DFT results

r2SCAN+rVV10 run on (101) surface of α-cristobalite SiO2 with a single-silanol density of 4.9 nm⁻², etch step (*O)3Si(NH2) + HF(g) → (*O)3SiF + NH3(g) (HF replacing NH2), 1.63 nm² cell finished: bond length d_Si–F in the product for the bond formed in the reaction = 1.58 Å